Formula	Symmetry	Case	Theory	Result
monoclinic lithium platinate	C2/m	temperature: 300	Boltzmann equation in PET-MAD, on a structure that the potential relaxed and DFT didn't	four-phonon scattering fraction for heat-carrying phonons at 300 K (BTE, MLIP) 19.1 %; mean free path above which phonons carry half of the heat at 300 K (Boltzmann transport, machine-learned potential) 11.6 nm; aa component of the lattice thermal conductivity tensor at 300 K (phonon Boltzmann equation, ML interatomic potential) 4.38 W/(m K); κ_L along b at 300 K (BTE, MLIP) 3.94 W/(m K); phonon thermal conductivity along the c axis at 300 K from the BTE with an ML potential 2.72 W/(m K)
cubic Mg7NiO8	Fm-3m	temperature: 300, grain: 20	Boltzmann equation in PET-OMat, on a structure that the potential relaxed and DFT didn't	four-phonon scattering fraction for heat-carrying phonons at 300 K (BTE, MLIP) 6.4 %; mean free path above which phonons carry half of the heat at 300 K (Boltzmann transport, machine-learned potential) 47.7 nm; aa component of the lattice thermal conductivity tensor at 300 K (phonon Boltzmann equation, ML interatomic potential) 21.79 W/(m K); κ_L along b at 300 K (BTE, MLIP) 21.79 W/(m K); phonon thermal conductivity along the c axis at 300 K from the BTE with an ML potential 21.79 W/(m K); mean LTC in 20 nm grains at 300 K from Boltzmann transport calculations using a machine-learned force field 8.76 W/(m K)
KLiSc2Si4O12	C2/m	temperature: 300	Boltzmann equation in PET-MAD, on a structure that the potential relaxed and DFT didn't	four-phonon scattering fraction for heat-carrying phonons at 300 K (BTE, MLIP) 7.9 %; mean free path above which phonons carry half of the heat at 300 K (Boltzmann transport, machine-learned potential) 13.0 nm; aa component of the lattice thermal conductivity tensor at 300 K (phonon Boltzmann equation, ML interatomic potential) 11.93 W/(m K); κ_L along b at 300 K (BTE, MLIP) 11.84 W/(m K); phonon thermal conductivity along the c axis at 300 K from the BTE with an ML potential 1.32 W/(m K)
rhombohedral Mg4VO5	R-3m	temperature: 300	Boltzmann equation in PET-OMat, on a structure that the potential relaxed and DFT didn't	four-phonon scattering fraction for heat-carrying phonons at 300 K (BTE, MLIP) 10.4 %; mean free path above which phonons carry half of the heat at 300 K (Boltzmann transport, machine-learned potential) 17.4 nm; aa component of the lattice thermal conductivity tensor at 300 K (phonon Boltzmann equation, ML interatomic potential) 21.61 W/(m K); κ_L along b at 300 K (BTE, MLIP) 21.61 W/(m K); phonon thermal conductivity along the c axis at 300 K from the BTE with an ML potential 14.86 W/(m K)
VSbO4	P-4	temperature: 300, grain: 50	Boltzmann equation in PET-OMat, on a structure that the potential relaxed and DFT didn't	four-phonon scattering fraction for heat-carrying phonons at 300 K (BTE, MLIP) 2.0 %; mean free path above which phonons carry half of the heat at 300 K (Boltzmann transport, machine-learned potential) 102.5 nm; aa component of the lattice thermal conductivity tensor at 300 K (phonon Boltzmann equation, ML interatomic potential) 12.36 W/(m K); κ_L along b at 300 K (BTE, MLIP) 12.36 W/(m K); phonon thermal conductivity along the c axis at 300 K from the BTE with an ML potential 14.72 W/(m K); mean LTC in 50 nm grains at 300 K from Boltzmann transport calculations using a machine-learned force field 5.41 W/(m K)
trigonal Sc2OSe2	P-3	temperature: 300	Boltzmann equation in PET-MAD, on a structure that the potential relaxed and DFT didn't	four-phonon scattering fraction for heat-carrying phonons at 300 K (BTE, MLIP) 2.9 %; mean free path above which phonons carry half of the heat at 300 K (Boltzmann transport, machine-learned potential) 49.0 nm; aa component of the lattice thermal conductivity tensor at 300 K (phonon Boltzmann equation, ML interatomic potential) 2.49 W/(m K); κ_L along b at 300 K (BTE, MLIP) 2.49 W/(m K); phonon thermal conductivity along the c axis at 300 K from the BTE with an ML potential 2.06 W/(m K)
Ta9Co8CuZnGe8	P31m	temperature: 300	Boltzmann equation in PET-MAD, on a structure that the potential relaxed and DFT didn't	four-phonon scattering fraction for heat-carrying phonons at 300 K (BTE, MLIP) 2.3 %; mean free path above which phonons carry half of the heat at 300 K (Boltzmann transport, machine-learned potential) 129.8 nm; aa component of the lattice thermal conductivity tensor at 300 K (phonon Boltzmann equation, ML interatomic potential) 14.66 W/(m K); κ_L along b at 300 K (BTE, MLIP) 14.66 W/(m K); phonon thermal conductivity along the c axis at 300 K from the BTE with an ML potential 14.31 W/(m K)
CuFe4Au3O8	R-3m	temperature: 300, grain: 50	Boltzmann equation in PET-OMat, on a structure that the potential relaxed and DFT didn't	four-phonon scattering fraction for heat-carrying phonons at 300 K (BTE, MLIP) 11.0 %; mean free path above which phonons carry half of the heat at 300 K (Boltzmann transport, machine-learned potential) 103.3 nm; aa component of the lattice thermal conductivity tensor at 300 K (phonon Boltzmann equation, ML interatomic potential) 9.56 W/(m K); κ_L along b at 300 K (BTE, MLIP) 9.56 W/(m K); phonon thermal conductivity along the c axis at 300 K from the BTE with an ML potential 22.72 W/(m K); mean LTC in 50 nm grains at 300 K from Boltzmann transport calculations using a machine-learned force field 5.55 W/(m K)
rhombohedral Au6HgSi22P6	R-3	temperature: 300	Boltzmann equation in PET-MAD, on a structure that the potential relaxed and DFT didn't	four-phonon scattering fraction for heat-carrying phonons at 300 K (BTE, MLIP) 11.0 %; mean free path above which phonons carry half of the heat at 300 K (Boltzmann transport, machine-learned potential) 108.2 nm; aa component of the lattice thermal conductivity tensor at 300 K (phonon Boltzmann equation, ML interatomic potential) 19.28 W/(m K); κ_L along b at 300 K (BTE, MLIP) 19.28 W/(m K); phonon thermal conductivity along the c axis at 300 K from the BTE with an ML potential 20.70 W/(m K)
rhombohedral LaAl4Ac3O12	R-3m	temperature: 300, grain: 20	Boltzmann equation in PET-MAD, on a structure that the potential relaxed and DFT didn't	four-phonon scattering fraction for heat-carrying phonons at 300 K (BTE, MLIP) 5.0 %; mean free path above which phonons carry half of the heat at 300 K (Boltzmann transport, machine-learned potential) 40.2 nm; aa component of the lattice thermal conductivity tensor at 300 K (phonon Boltzmann equation, ML interatomic potential) 11.15 W/(m K); κ_L along b at 300 K (BTE, MLIP) 11.15 W/(m K); phonon thermal conductivity along the c axis at 300 K from the BTE with an ML potential 9.82 W/(m K); mean LTC in 20 nm grains at 300 K from Boltzmann transport calculations using a machine-learned force field 5.24 W/(m K)